DFT results

1. LaScIn (P4/nmm): MS-PBEl electronic DOS in a window of about ±0.2 eV centered on the Fermi energy 1.523 states/eV per atom
2. AgPd5Ca6 (Cmmm), (010) face, 7.4 Å thick film: HSE06 calculated band gap 0.0 eV
3. Zn4CdSSe4 (I-4m2), (100) face, 8.0 Å thick film: r2SCAN CBM depth below vacuum 3.7 eV
4. Ni3Ru4 (C2/m): PBEsol average volume per atom 12 A^3/atom
5. In2NP (P3m1), neutral H interstitial, 36-atom cell, from the pure elements: OFR2 (remark: doubtful: it includes the strain energy of another functional's geometry) formation energy E_f -0.3 eV
6. Ag6Al (C2/m), (001) surface, 12.6 Å film: r2SCAN electronic DOS in a window of about ±0.2 eV centered on the Fermi energy 0.263 states/eV per atom
7. Pb2Sn3HgTe6 (P-1), neutral Sn vacancy (site 1 of 2), 36-atom cell, from the pure elements: MS-PBEl (remark: doubtful: it includes the strain energy of another functional's geometry) formation energy E_f 0.6 eV
8. AuSbS2 (P-1), (010) face, 11.6 Å thick film: PBEsol CBM depth below vacuum 4.3 eV
9. Ir2LaGeSi (I4mm), Ir_Si⁰ defect, 25-atom host supercell: HSE06 electronic DOS in a window of about ±0.4 eV centered on the Fermi energy 0.301 states/eV per atom
10. AlLuSi (Cmcm), (100) face, 7.9 Å thick film: r2SCAN average nearest-neighbor distance 2.666 Å, distance between the top and bottom atomic planes of the slab 5.956 Å, minimum atomic pair distance r_min 2.589 Å
11. HgP2 (P43212), Pb_P defect (next to 2 P), 1 out of 32: HSE06 substitution energy E_sub 1.6 eV
12. HgMg2Se2Te (P3m1): PBEsol average volume per atom 29 A^3/atom
13. Sn6Ru4Ca (I-42m), (001) face, 9.8 Å thick film: r²SCAN+SOC specific surface energy 1.5 J/m2
14. PdCaGe (P21/c), (010) face, 8.6 Å thick film: r2SCAN work function Φ 3.5 eV
15. YLaSbO2 (I4mm), (100) face, 9.8 Å thick film: HSE06 electronic DOS in a window of about ±0.2 eV centered on the Fermi energy 0.153 states/eV per atom
16. FeLa3C3 (Cmcm), (110) face, 13.4 Å thick film: PET-OMat-S (machine-learned potential) specific surface energy 1.3 J/m2
17. TiSc4As5, film with its surfaces parallel to the (100) planes, slab thickness ca. 8 Å, Miller indices {310} in the underlying cubic lattice, Hf substitution at the outermost Sc positions: MS0 electronic DOS in a window of about ±0.2 eV centered on the Fermi energy 0.486 states/eV per atom
18. InLa3Mg2 (P4/mmm), (110) face, 5.5 Å thick film: r2SCAN average nearest-neighbor distance 3.205 Å, distance between the top and bottom atomic planes of the slab 3.510 Å, minimum atomic pair distance r_min 3.116 Å
19. ScNi2Ag (P4/mmm), Lu substituting for Sc, 12.5% Lu: PBEsol (remark: doubtful: differences from other cells or methods may come from unequal k-meshes, smearings or other settings) electronic DOS in a window of about ±0.4 eV centered on the Fermi energy 0.397 states/eV per atom
20. BaZrO3 (I4/mcm), Sr substituting for Ba, 1 in 8: vdW-DF3-opt1 calculated max. energy gap near EF 3.263 eV, calculated gap between the highest occupied and lowest unoccupied levels 3.263 eV; vs experimental value: undoped BaZrO3 (cubic perovskite, Pm-3m): band gap 5.3 eV
21. TaIr2Cu (I4/mmm), Ru substituting for Ir, 1 in 16: MGGAC electronic DOS in a window of about ±0.4 eV centered on the Fermi energy 0.540 states/eV per atom
22. Hg2MgSeTe2 (Cm), (010) face, 6.8 Å thick film: PBEsol CBM depth below vacuum 4.0 eV
23. LaSF (lanthanum fluoride sulfide) (P-6m2), (11-20) face, 16.4 Å thick film: r²SCAN+rVV10 ionization potential 5.3 eV
24. RhYGe (Pnma), H_i⁰ defect, 24-atom host supercell: HSE06 electronic DOS in a window of about ±0.4 eV centered on the Fermi energy 0.353 states/eV per atom
25. CuNiSrSi (P-6m2): MS-PBEl electronic DOS in a window of about ±0.4 eV centered on the Fermi energy 0.473 states/eV per atom
26. TcSrO3, film with its surfaces parallel to the (110) planes, thickness t ≈ 10 Å (ordered-cell indices), Se substitution at the outermost O sites: HSE06 ionization potential 4.9 eV
27. L21 Co2MnSi, As_Mn defect, 1 out of 8: r2SCAN a-axis length 5.601 Å, avg. dopant–NN distance (8 neighbors) 2.379 Å, volumetric strain based on volume per atom 0.915 %
28. Ca2MgO3 (Immm): r²SCAN+D3(BJ) average volume per atom 12 A^3/atom
29. Ga2AgRhLa (P4/nmm), (100) face, 6.5 Å thick film: PBEsol electronic DOS in a window of about ±0.2 eV centered on the Fermi energy 0.606 states/eV per atom
30. CuCo5Ti6 (Immm): PBEsol average volume per atom 13 A^3/atom
31. TaMoB (Cmcm), (001) surface, 4.7 Å film: rev-vdW-DF2 work function Φ 4.4 eV
32. Ga4In5Zn (C2/m): PET-OMat-S (machine-learned potential) (remark: doubtful: it relaxed to a cell whose proportions differ from the given one's by over 8%) formation energy 0.0 eV per atom